DFT results

ordered Ga0.25Al0.75As0.25Sb0.75(11-20) surface (P3m1, #156), 6.4 Å slab | LDA | EA: 4.6 eV
Nb2Mo2O11 (R-3m, #166), nanosheet, 2L | HSE06+D3 | calculated smallest valence-to-conduction band gap at the same k-point: 3.668 eV